PBEsol gives rutile IrO2 (under uniaxial strain of +1.5% in the [001] direction) a calculated VBM–CBM gap of 0.00 eV. As measured, unstrained IrO2 (rutile, P42/mnm) has a band gap of 0 eV (metallic, no gap). LDA predicts that Ag5InF8 in No. 12 (remark: doubtful: the gap is so narrow that the bands may be crossed or inverted) has a calculated VBM–CBM gap of 0.13 eV.